Relaxed structures from a DFT study of these cases:
- C on O's site with added H near the interface of amorphous Al2O3 on amorphous InGaZn4O7
- C on O's site near the interface of amorphous Al2O3 on amorphous InGaZn4O7

They can include metastable forms and reference structures, such as a clean host or a free molecule. Learned potentials proposed many of the starting structures, and made any amorphous part.

A periodic cell (Al52CGa11HIn11O154Zn44, charge +7), relaxed in r2SCAN:
274
Lattice="11 0 0 0 11 0 0 0 25.5228" pbc="T T T"
Al 3.725 1.397 0.181
O 5.749 4.064 0.237
Zn 3.759 4.403 0.231
Zn 2.453 6.856 0.153
Zn 5.196 8.661 0.22
O 2.283 0.408 0.304
Zn 0.675 1.466 0.285
O 7.007 9.662 0.307
Ga 6.726 0.463 0.446
Al 10.699 4.736 0.397
O 8.916 7.942 0.353
Zn 10.786 8.011 0.715
In 7.451 5.648 0.775
O 3.32 8.815 0.759
O 6.021 7.252 1.279
Zn 8.743 2.142 1.452
O 3.086 5.676 1.482
O 4.157 1.859 1.815
O 10.532 1.493 1.884
O 6.999 1.174 2.104
O 7.914 3.773 2.101
In 7.798 8.39 2.11
O 10.885 4.561 2.197
O 1.001 7.643 2.245
In 5.902 3.076 2.321
Zn 4.591 6.549 2.382
Zn 1.452 5.729 2.57
O 8.277 6.413 2.612
Zn 2.586 8.846 2.624
Zn 10.783 10.807 2.789
O 9.63 9.23 3.032
Ga 3.159 0.887 3.075
O 1.783 10.59 3.081
Zn 0.405 2.768 3.162
O 4.999 4.813 3.214
In 9.044 4.745 3.602
Zn 10.723 7.736 3.706
O 3.931 7.861 3.703
O 7.061 9.525 3.661
O 2.232 2.357 3.798
Zn 6.409 0.524 3.865
O 4.476 10.89 3.904
O 5.635 2.411 4.362
O 2.03 5.423 4.443
In 3.513 3.818 4.522
Zn 5.41 8.899 4.498
O 10.273 3.296 4.722
Zn 5.926 5.648 4.676
Ga 8.746 9.926 4.665
O 10.379 0.064 4.787
O 10.02 6.31 4.972
Zn 1.195 10.302 5.028
Zn 2.727 7.202 5.11
O 1.073 8.343 5.063
O 7.689 4.902 5.296
O 7.76 0.351 5.416
O 6.46 7.265 5.521
In 0.451 4.759 5.711
Zn 4.369 0.356 5.766
Ga 8.246 6.755 5.835
Zn 9.48 1.507 5.867
O 4.746 4.616 5.95
O 8.959 8.604 5.982
In 6.551 3.15 6.093
O 2.49 0.044 6.279
O 5.269 9.629 6.36
O 1.89 3.475 6.6
In 10.807 7.864 6.695
Zn 1.537 1.575 6.887
O 3.409 7.51 6.917
Zn 6.748 10.788 7.009
O 5.433 1.393 7.062
Zn 5.343 7.814 7.091
O 8.241 2.411 7.181
Zn 2.949 9.432 7.409
O 10.742 1.23 7.495
O 0.578 6.011 7.454
O 8.775 6.657 7.704
Zn 4.484 4.761 7.794
O 1.048 8.923 7.938
O 6.141 3.938 8.146
Zn 2.219 6.839 8.278
Zn 0.139 10.578 8.366
Zn 4.155 1.06 8.493
Zn 9.746 2.657 8.512
Ga 1.856 3.736 8.456
Zn 7.31 5.397 8.485
Zn 6.888 2.187 8.686
O 6.205 7.085 8.682
O 2.528 2.031 8.833
Zn 10.255 5.461 8.933
In 8.094 8.276 8.915
O 7.091 10.22 8.911
O 3.069 5.033 8.99
O 3.894 10.161 8.973
O 0.253 3.743 9.279
O 8.65 4.41 9.418
O 9.562 9.732 9.414
O 5.532 1.386 9.912
O 8.54 1.811 10.003
O 2.508 7.373 10.126
O 1.131 10.751 10.07
Zn 5.538 10.339 10.232
Ga 8.361 10.986 10.245
O 10.354 6.769 10.383
Zn 5.675 7.348 10.517
In 2.799 9.432 10.643
In 1.9 1.566 10.78
Zn 3.431 5.295 10.934
Zn 10.816 9.616 10.926
Ga 8.279 3.452 10.968
O 7.658 7.729 10.973
Ga 0.989 7.011 11.074
Ga 5.173 2.463 11.317
O 3.475 3.241 11.398
O 6.508 3.714 11.402
O 4.779 8.874 11.365
Zn 8.925 6.462 11.712
O 7.048 10.661 11.676
O 3.112 0.169 11.795
O 4.923 6.138 11.889
O 9.533 10.672 11.899
O 0.382 2.295 12.004
O 9.177 4.598 12.129
O 1.596 5.582 12.135
O 0.911 8.557 12.07
Zn 0.091 4.253 12.267
Zn 8.034 9.137 12.351
Ga 10.008 1.232 12.706
Zn 6.328 5.129 12.757
O 5.28 1.38 12.913
O 8.366 2.116 12.936
Zn 4.814 7.848 13.049
Ga 7.021 0.861 13.141
Zn 3.351 3.386 13.311
Al 3.79 0.455 13.353
O 8.993 7.945 13.507
Al 2.029 6.18 13.807
Zn 10.921 8.396 13.763
O 5.23 3.92 13.935
O 3.114 7.556 13.957
O 2.821 1.68 14.095
Zn 8.624 3.835 14.134
Zn 1.065 2.31 14.196
O 10.747 3.845 14.179
O 7.56 5.568 14.166
O 10.696 0.934 14.35
O 2.688 4.718 14.444
O 4.135 10.031 14.423
O 6.228 8.141 14.537
O 0.572 6.758 14.602
Al 7.838 7.222 14.694
O 7.067 10.798 14.693
O 1.166 9.58 14.84
C 5.481 3.218 14.951
Al 2.782 8.93 15.022
O 6.565 2.677 15.233
Al 5.689 9.742 15.338
H 5.143 6.018 15.444
Al 0.11 10.779 15.549
O 4.421 3.022 15.771
Al 10.656 3.792 15.91
O 9.54 9.935 15.899
O 9.126 2.95 16.097
O 1.39 3.217 16.204
Al 2.951 4.417 16.175
O 4.716 5.678 16.24
Al 7.98 10.645 16.186
Al 0.58 6.571 16.343
O 8.65 7.289 16.375
O 5.218 0.092 16.655
O 10.37 5.337 16.717
O 2.159 5.955 16.672
O 3.134 8.491 16.71
O 6.841 9.261 16.902
O 0.57 0.509 17.02
Al 4.721 1.734 16.984
Al 9.655 8.645 17.098
O 7.381 4.651 17.2
O 0.32 8.079 17.259
Al 1.476 1.888 17.4
Al 7.886 2.814 17.364
Al 3.555 6.836 17.42
Al 8.761 5.718 17.513
O 7.694 0.605 17.639
Al 5.646 4.833 17.741
O 3.177 1.643 17.795
O 5.962 2.748 17.877
O 3.674 4.438 17.948
Al 6.641 7.941 18.233
Al 6.107 10.665 18.174
Al 1.87 8.829 18.264
O 5.293 6.705 18.381
O 9.257 9.572 18.579
O 9.075 2.294 18.738
O 1.042 2.951 18.742
O 7.93 6.864 18.813
O 2.715 7.387 18.893
O 2.5 10.354 18.956
O 9.426 4.831 19.064
Al 9.046 0.514 19.168
O 5.815 9.195 19.175
O 5.217 0.779 19.335
Al 2.517 3.982 19.273
Al 3.36 0.85 19.441
Al 10.381 3.348 19.356
Al 5.484 2.879 19.636
O 6.02 4.585 19.565
O 0.716 8.935 19.75
O 1.431 5.193 19.959
Al 10.015 8.761 19.974
O 3.701 2.831 20.084
O 10.626 0.56 20.194
Al 8.745 5.948 20.198
Al 5.331 6.046 20.211
O 7.797 0.254 20.431
Al 1.156 10.517 20.378
Al 2.414 6.785 20.527
O 9.923 7.142 20.566
Al 4.965 8.845 20.726
O 3.791 5.624 20.826
O 2.296 0.796 20.886
Al 6.22 0.671 21.092
O 10.796 3.252 21.066
O 5.952 7.379 21.196
O 5.852 2.371 21.256
O 3.346 8.332 21.287
O 9.174 9.288 21.403
Al 0.844 4.666 21.594
O 5.158 10.341 21.568
Al 10.868 1.616 21.797
O 8.391 5.855 21.942
Al 4.112 2.81 21.965
O 1.705 6.309 22.11
O 2.373 3.759 22.234
Al 9.083 7.623 22.197
Al 8.513 10.727 22.16
O 0.782 10.382 22.272
O 9.287 1.347 22.479
Al 2.291 0.516 22.67
Al 3.381 5.35 22.721
O 3.939 1.295 22.825
O 6.91 0.486 22.883
O 4.785 4.148 22.93
O 10.741 5.017 23.021
Al 6.071 7.296 23.146
Al 3.465 8.322 23.108
O 1.077 1.763 23.184
O 7.671 8.134 23.223
O 4.326 6.744 23.283
O 10.502 7.783 23.256
O 7.657 3.544 23.364
Al 8.917 4.881 23.392
Al 4.95 10.783 23.368
Al 7.986 1.84 23.549
Al 10.852 9.517 23.548
O 3.093 10.144 23.593
Al 0.777 6.532 23.668
O 5.202 8.918 23.742
O 9.198 10.151 23.801
Al 1.751 3.373 23.994
Al 6.145 4.304 24.011
O 6.759 5.935 24.134
O 2.037 7.958 24.121
O 2.377 5.161 24.258
Al 8.209 8.985 24.673
O 3.143 2.804 24.93
O 5.107 0.483 25.069
O 8.056 1.507 25.241
O 9.097 4.914 25.181
O 0.448 9.662 25.221
Al 2.222 9.717 25.186
O 0.47 3.304 25.256
O 0.426 6.29 25.452

A periodic cell (Al52CGa11HIn11O154Zn44, charge +6, net moment 1 μB), relaxed in r2SCAN:
274
Lattice="11 0 0 0 11 0 0 0 25.5228" pbc="T T T"
Al 3.664 1.365 0.064
Zn 3.613 4.421 0.109
Zn 0.582 1.341 0.216
O 5.574 3.947 0.185
O 8.586 7.77 0.194
Al 10.682 4.598 0.398
Zn 2.274 6.962 0.412
Zn 10.537 7.909 0.44
Zn 5.14 8.664 0.409
Ga 6.695 0.508 0.537
O 7.036 9.736 0.615
In 7.584 5.832 0.674
O 3.258 8.841 0.822
Zn 8.665 2.306 1.434
O 3.025 5.613 1.496
O 6.057 7.211 1.466
O 4.017 1.846 1.736
O 10.459 1.554 1.862
O 7.795 3.992 2.067
O 0.929 7.603 2.134
O 6.942 1.351 2.154
In 5.753 3.176 2.235
O 10.858 4.477 2.203
In 7.781 8.471 2.156
Zn 4.507 6.525 2.399
Zn 1.384 5.689 2.602
O 8.748 6.622 2.611
Zn 2.428 8.885 2.638
Zn 10.694 10.881 2.776
O 1.709 10.684 3.022
Ga 3.122 0.94 3.074
O 9.561 9.348 3.063
Zn 0.373 2.756 3.195
O 4.893 4.842 3.318
Zn 10.496 7.643 3.478
In 8.991 4.804 3.62
O 3.861 7.907 3.671
O 7.017 9.592 3.743
Zn 6.355 0.565 3.846
O 2.195 2.382 3.874
O 4.42 10.908 3.903
O 5.48 2.43 4.312
O 1.977 5.447 4.492
Zn 5.328 8.944 4.477
In 3.465 3.837 4.648
O 10.217 3.355 4.749
Zn 5.845 5.688 4.741
Ga 8.695 10.017 4.714
O 10.334 0.154 4.838
O 0.998 8.426 4.86
Zn 1.161 10.395 4.981
O 9.94 6.382 5.096
Zn 2.633 7.28 5.051
O 7.619 4.947 5.29
O 7.716 0.457 5.48
O 6.393 7.31 5.546
Zn 4.35 0.41 5.76
In 0.376 4.832 5.762
Zn 9.454 1.612 5.905
Ga 8.172 6.832 5.925
In 6.501 3.106 5.985
O 4.819 4.541 6.089
O 8.877 8.699 6.062
O 2.452 0.151 6.242
O 5.259 9.692 6.357
In 10.817 8.04 6.531
O 1.8 3.558 6.678
O 3.305 7.635 6.85
Zn 1.502 1.643 6.933
O 5.438 1.439 7.054
Zn 5.277 7.929 7.119
Zn 6.736 10.762 7.079
O 8.17 2.608 7.161
O 0.459 6.197 7.432
Zn 2.859 9.539 7.403
O 10.695 1.405 7.597
Zn 4.612 5.197 7.848
O 8.526 6.742 7.83
O 0.937 9.153 7.846
Zn 2.143 6.912 8.206
Zn 4.141 1.097 8.496
Ga 1.925 3.787 8.542
Zn 6.943 2.087 8.588
Zn 9.739 2.798 8.587
O 5.743 6.747 8.592
Zn 0.155 10.769 8.552
O 5.865 3.918 8.714
Zn 7.222 5.38 8.658
O 2.507 2.068 8.903
O 3.019 5.206 8.902
Zn 10.17 5.655 8.865
O 3.885 10.206 8.923
O 7.11 10.252 9.026
In 8.335 8.426 9.078
O 0.329 4.023 9.422
O 8.708 4.416 9.362
O 9.63 9.963 9.615
O 5.548 1.51 9.882
O 8.515 1.899 10.012
O 2.398 7.494 10.053
O 1.262 10.896 10.249
O 10.229 7.012 10.297
Ga 5.243 3.259 10.369
Zn 5.648 7.335 10.42
Zn 5.458 10.56 10.433
Ga 8.325 0.109 10.455
In 2.857 9.489 10.636
Zn 3.287 5.642 10.834
In 2.183 1.635 11.03
Ga 8.325 3.518 11.017
Ga 0.865 7.223 11.032
O 7.55 7.779 10.952
O 3.544 3.513 11.072
Zn 10.847 9.987 11.205
O 4.814 8.838 11.286
O 6.597 3.911 11.407
Zn 0.205 4.305 11.437
O 3.683 0.196 11.677
Zn 8.951 6.668 11.815
O 6.948 10.855 11.845
O 0.404 2.446 11.9
O 4.876 6.144 11.866
O 9.364 4.755 11.99
O 1.522 5.742 12.014
O 9.47 10.956 12.049
O 0.948 8.714 12.073
Zn 7.507 9.102 12.566
Ga 10.082 1.496 12.806
Zn 6.288 5.197 12.812
O 8.398 2.366 12.929
Zn 3.55 3.622 12.967
Zn 4.755 7.834 12.987
Ga 7.172 1.019 13.344
Al 3.883 0.528 13.385
O 2.71 1.836 13.365
O 9.023 8.032 13.394
O 5.389 1.547 13.764
Al 1.973 6.182 13.763
Zn 10.918 8.532 13.765
O 5.297 3.824 13.875
Zn 8.909 4.24 13.918
O 3.083 7.561 13.896
O 7.624 5.693 14.098
Zn 1.171 2.615 14.192
O 6.377 8.264 14.158
O 10.912 1.089 14.34
O 2.669 4.655 14.259
O 4.154 10.053 14.405
O 10.675 3.905 14.452
O 0.521 6.839 14.506
C 5.323 2.732 14.589
Al 7.928 7.343 14.677
O 7.215 10.688 14.666
O 1.221 9.652 14.794
Al 2.817 8.93 15.004
H 5.314 5.3 15.285
Al 5.787 9.723 15.314
O 4.293 2.645 15.507
Al 0.208 10.888 15.546
O 8.052 1.925 15.88
O 9.599 10.151 15.943
Al 3.079 4.368 16.045
Al 8.161 0.236 16.102
Al 10.963 3.998 16.148
O 4.842 5.264 16.128
O 1.621 3.236 16.191
O 2.211 5.965 16.348
Al 0.647 6.75 16.252
O 8.704 7.426 16.331
O 5.307 0.072 16.583
O 3.136 8.405 16.665
O 10.468 5.576 16.773
O 6.34 8.838 16.783
Al 4.725 1.662 16.931
O 0.752 0.537 17.004
O 7.564 4.524 17.094
Al 9.668 8.802 17.087
O 0.377 8.236 17.177
Al 8.303 2.817 17.34
O 10.088 3.062 17.259
Al 3.525 6.613 17.409
Al 1.546 1.954 17.468
Al 8.83 5.729 17.542
Al 5.791 4.63 17.671
O 3.233 1.551 17.812
O 5.798 2.761 17.818
O 7.694 10.985 17.811
O 3.528 4.552 17.924
Al 6.487 7.749 18.148
Al 1.931 8.758 18.133
Al 6.039 10.393 18.078
O 5.214 6.494 18.29
O 7.821 6.731 18.734
O 2.606 7.232 18.75
O 9.435 9.456 18.715
O 1.177 2.956 18.863
O 2.44 10.247 18.916
O 8.81 2.029 18.961
Al 10.304 3.174 19.122
O 9.36 4.744 19.083
Al 8.927 0.24 19.236
O 5.79 9.006 19.192
O 5.236 0.584 19.342
Al 3.379 0.715 19.403
Al 2.574 4.095 19.415
Al 5.519 2.752 19.609
O 6.077 4.48 19.554
O 0.873 8.609 19.933
O 1.26 5.249 20.04
O 3.756 2.796 20.107
Al 5.217 5.892 20.114
Al 10.147 8.69 20.109
Al 8.575 5.816 20.185
O 10.706 0.321 20.264
Al 2.166 6.876 20.414
O 9.687 7.099 20.535
Al 1.286 10.297 20.45
O 7.803 10.902 20.598
O 3.623 5.519 20.659
Al 4.974 8.691 20.721
O 2.459 0.565 20.921
O 10.632 3.077 20.931
Al 6.205 0.467 21.089
O 5.872 7.166 21.144
O 3.29 8.325 21.074
O 5.883 2.193 21.235
Al 0.683 4.394 21.468
Al 10.795 1.486 21.71
O 9.59 9.259 21.689
O 5.249 10.096 21.681
Al 4.181 2.668 21.95
O 8.429 5.643 21.964
O 2.276 3.752 22.132
O 1.841 6.607 22.175
Al 9.127 7.423 22.225
Al 8.482 10.555 22.265
O 0.979 10.111 22.391
O 9.278 1.196 22.548
Al 3.331 5.344 22.606
Al 2.352 0.363 22.71
O 4.75 4.133 22.84
Al 2.98 8.088 22.84
O 3.974 1.18 22.9
O 6.864 0.399 22.961
O 1.067 1.662 23.03
O 10.816 4.857 22.966
O 7.669 7.997 22.983
Al 6.025 7.246 23.118
O 4.254 6.859 23.177
Al 8.977 4.663 23.339
O 7.6 3.449 23.376
O 10.48 7.557 23.357
Al 10.67 9.379 23.462
O 3.277 9.848 23.55
Al 5.055 10.591 23.455
Al 7.941 1.736 23.568
Al 0.832 6.367 23.719
Al 1.67 3.292 23.871
O 8.993 10 23.935
Al 6.086 4.249 24.012
O 5.795 8.898 24.105
O 2.305 5.126 24.155
O 6.611 5.909 24.19
O 1.946 7.874 24.281
Al 7.739 8.915 24.579
O 3.065 2.782 24.831
O 5.094 0.413 25.134
O 9.098 4.781 25.129
Al 2.158 9.583 25.086
O 0.417 3.189 25.18
O 0.333 9.579 25.167
O 8.023 1.523 25.286
O 2.216 0.347 25.508
O 0.363 6.157 25.487

A periodic cell (Al52CGa11HIn11O154Zn44, charge +5), relaxed in r2SCAN:
274
Lattice="11 0 0 0 11 0 0 0 25.5228" pbc="T T T"
Al 3.657 1.37 0.031
Zn 3.602 4.416 0.133
Zn 0.57 1.343 0.22
O 5.556 3.926 0.176
O 8.589 7.776 0.182
Al 10.671 4.6 0.4
Zn 2.24 6.984 0.442
Zn 5.13 8.66 0.417
Ga 6.68 0.501 0.538
Zn 10.525 7.904 0.5
O 7.03 9.73 0.607
In 7.588 5.827 0.693
O 3.245 8.861 0.814
Zn 8.653 2.29 1.442
O 3.012 5.621 1.487
O 6.034 7.209 1.451
O 3.996 1.83 1.705
O 10.447 1.536 1.839
O 7.776 3.969 2.044
O 6.928 1.341 2.146
O 0.924 7.599 2.122
In 5.732 3.164 2.244
O 10.852 4.467 2.192
In 7.77 8.454 2.159
Zn 4.502 6.509 2.413
O 8.707 6.583 2.549
Zn 1.379 5.671 2.615
Zn 2.433 8.882 2.651
Zn 10.689 10.864 2.766
O 9.56 9.319 3.038
O 1.702 10.677 2.987
Ga 3.116 0.934 3.062
Zn 0.364 2.735 3.19
O 4.863 4.818 3.317
Zn 10.524 7.65 3.513
In 8.985 4.787 3.594
O 3.848 7.898 3.665
O 7.014 9.587 3.733
Zn 6.356 0.553 3.841
O 2.186 2.368 3.853
O 4.416 10.887 3.869
O 5.46 2.402 4.307
O 1.966 5.445 4.487
Zn 5.317 8.942 4.471
O 10.197 3.323 4.724
In 3.433 3.822 4.692
Zn 5.825 5.676 4.735
Ga 8.7 10.005 4.703
O 10.335 0.136 4.809
O 0.997 8.421 4.865
O 9.936 6.375 5.037
Zn 1.165 10.388 4.97
Zn 2.63 7.264 5.064
O 7.609 4.933 5.244
O 7.724 0.463 5.449
O 6.391 7.311 5.505
Zn 4.354 0.44 5.722
In 0.349 4.82 5.747
Zn 9.459 1.619 5.87
Ga 8.173 6.809 5.884
In 6.519 3.103 5.954
O 4.833 4.529 6.096
O 8.873 8.688 6.05
O 2.465 0.146 6.215
O 5.236 9.701 6.352
O 1.83 3.553 6.622
In 10.815 8.039 6.553
O 3.334 7.62 6.846
Zn 1.499 1.639 6.893
O 5.453 1.447 7.037
Zn 6.735 10.772 7.037
Zn 5.302 7.915 7.09
O 8.171 2.606 7.161
O 0.477 6.182 7.42
Zn 2.92 9.543 7.373
O 10.698 1.389 7.559
Zn 4.621 5.201 7.849
O 8.536 6.671 7.77
O 1.001 9.116 7.855
Zn 2.143 6.946 8.207
Zn 4.156 1.119 8.457
Zn 9.728 2.793 8.545
Ga 1.915 3.812 8.481
Zn 0.142 10.731 8.482
Zn 6.928 2.081 8.58
Zn 7.226 5.366 8.62
O 5.749 6.754 8.592
O 2.521 2.091 8.839
O 5.858 3.916 8.755
Zn 10.166 5.649 8.829
O 3.018 5.204 8.9
O 3.887 10.238 8.941
In 8.253 8.426 8.964
O 7.088 10.305 9.01
O 0.337 3.978 9.419
O 8.709 4.418 9.369
O 9.609 9.927 9.55
O 5.524 1.5 9.9
O 8.53 1.893 10.014
O 2.453 7.486 10.074
O 1.22 10.878 10.204
O 10.296 6.945 10.31
Zn 5.482 10.532 10.344
Ga 8.331 0.091 10.401
Ga 5.247 3.246 10.396
Zn 5.645 7.37 10.406
In 2.841 9.508 10.631
Zn 3.328 5.641 10.806
In 2.142 1.634 10.886
O 7.561 7.773 10.933
Ga 8.328 3.519 10.992
Ga 0.919 7.182 11.04
O 3.543 3.482 11.119
Zn 10.815 9.883 11.11
O 4.812 8.884 11.295
Zn 0.212 4.3 11.402
O 6.603 3.859 11.466
O 3.533 0.244 11.75
Zn 8.971 6.652 11.75
O 6.946 10.833 11.834
O 4.887 6.167 11.878
O 0.506 2.451 11.987
O 9.376 4.729 11.999
O 9.481 10.915 12.001
O 1.581 5.712 12.054
O 0.953 8.695 12.066
Zn 7.529 9.062 12.511
Ga 10.108 1.45 12.735
Zn 6.335 5.259 12.754
O 8.435 2.333 12.947
Zn 3.387 3.63 12.971
Zn 4.768 7.867 12.979
Ga 7.244 0.959 13.299
Al 3.817 0.502 13.438
O 9.036 8.008 13.401
O 2.803 1.88 13.7
Zn 10.928 8.507 13.741
O 5.417 1.518 13.846
Al 2.023 6.207 13.767
O 5.425 3.748 13.914
Zn 8.92 4.215 13.901
O 3.117 7.588 13.932
O 7.611 5.666 14.127
Zn 1.106 2.566 14.198
O 6.391 8.259 14.181
O 10.845 1.064 14.33
O 2.807 4.74 14.334
O 4.172 10.05 14.433
C 5.17 2.678 14.468
O 10.693 3.917 14.471
O 0.576 6.842 14.539
Al 7.938 7.327 14.67
O 7.223 10.697 14.683
O 1.22 9.654 14.79
Al 2.819 8.955 15.021
H 5.322 5.44 15.326
Al 5.815 9.702 15.323
Al 0.198 10.884 15.535
O 4.533 2.649 15.585
O 7.937 1.964 15.915
O 9.588 10.183 15.976
Al 8.149 0.276 16.116
Al 3.068 4.467 16.13
O 1.643 3.295 16.216
Al 10.958 4.005 16.165
O 4.84 5.343 16.156
Al 0.652 6.769 16.283
O 8.707 7.424 16.341
O 2.231 6.025 16.459
O 5.328 0.043 16.603
O 3.146 8.479 16.697
O 10.477 5.586 16.792
O 6.35 8.822 16.811
O 0.785 0.567 16.959
Al 4.803 1.622 17.026
O 7.527 4.563 17.121
Al 9.651 8.815 17.093
O 10.047 3.064 17.247
O 0.369 8.262 17.191
Al 1.589 1.966 17.444
Al 8.243 2.85 17.374
Al 3.563 6.79 17.403
Al 8.824 5.742 17.542
Al 5.738 4.643 17.704
O 7.693 0 17.825
O 3.266 1.565 17.812
O 5.865 2.755 17.877
O 3.608 4.465 17.942
Al 6.054 10.375 18.101
Al 6.51 7.749 18.181
Al 1.881 8.805 18.203
O 5.207 6.522 18.328
O 9.409 9.457 18.723
O 7.84 6.742 18.763
O 2.62 7.284 18.775
O 1.183 2.94 18.851
O 2.425 10.306 18.934
O 8.795 2.045 18.977
Al 10.302 3.167 19.111
O 9.364 4.743 19.076
Al 8.918 0.255 19.25
O 5.807 9.004 19.221
O 5.234 0.585 19.342
Al 3.375 0.756 19.439
Al 2.591 4.064 19.408
O 6.077 4.497 19.586
Al 5.54 2.773 19.655
O 0.855 8.684 19.904
O 1.294 5.235 20.017
O 3.76 2.771 20.118
Al 5.233 5.908 20.148
Al 10.136 8.69 20.106
Al 8.607 5.815 20.192
O 10.683 0.359 20.264
Al 2.231 6.829 20.426
O 9.733 7.085 20.544
Al 1.257 10.35 20.468
O 7.792 10.912 20.602
O 3.64 5.516 20.668
Al 4.974 8.696 20.741
O 10.638 3.099 20.917
O 2.446 0.59 20.956
Al 6.201 0.471 21.11
O 3.296 8.308 21.083
O 5.879 7.182 21.17
O 5.873 2.193 21.268
Al 0.698 4.408 21.463
Al 10.778 1.516 21.718
O 9.563 9.259 21.671
O 5.229 10.111 21.682
Al 4.152 2.668 21.981
O 8.427 5.651 21.961
O 2.29 3.748 22.126
O 1.838 6.588 22.167
Al 9.128 7.433 22.226
Al 8.481 10.562 22.268
O 0.945 10.14 22.405
O 9.261 1.211 22.543
Al 3.333 5.335 22.632
Al 2.325 0.375 22.755
O 4.75 4.134 22.842
Al 2.984 8.078 22.849
O 3.959 1.179 22.927
O 6.86 0.392 22.961
O 1.044 1.693 23.026
O 10.814 4.857 22.954
O 7.67 7.998 22.993
Al 6.027 7.246 23.14
O 4.253 6.849 23.185
Al 8.97 4.668 23.34
O 10.486 7.565 23.342
O 7.593 3.452 23.367
Al 10.667 9.378 23.491
O 3.268 9.83 23.534
Al 5.04 10.576 23.462
Al 7.926 1.74 23.571
Al 0.826 6.369 23.725
Al 1.651 3.308 23.877
O 8.996 10.007 23.931
Al 6.082 4.247 24.024
O 5.783 8.894 24.099
O 2.286 5.124 24.152
O 6.613 5.904 24.193
O 1.94 7.866 24.276
Al 7.743 8.919 24.587
O 3.059 2.797 24.815
O 5.083 0.398 25.128
O 9.094 4.782 25.118
Al 2.149 9.578 25.079
O 0.407 3.195 25.179
O 0.33 9.565 25.185
O 8.007 1.516 25.281
O 2.199 0.363 25.392
O 0.346 6.159 25.48
